Q: What does r²SCAN give for germanium antimonide (P4/mmm, #123) (remark: doubtful: it includes the strain energy of another functional's geometry)?
A: The E − E_rocksalt is 100.2 meV per atom.

Task: estimate the PBEsol result for BaCaZr2O6 (P4/mmm).
Answer: enthalpy of formation -3.30 eV/atom

Task: estimate the PBEsol result for Cs₂CdPbBr₆ (Fm3̄m, #225) (+2% biaxial strain in the (001) plane, other dimensions held).
Answer: average electron effective mass 0.27 m_0

Q: What does PBE+SOC give for a 2D slab of molybdenum trioxide (-0.75% biaxial strain in its plane)?
A: The average electron effective mass is 0.52 m_0.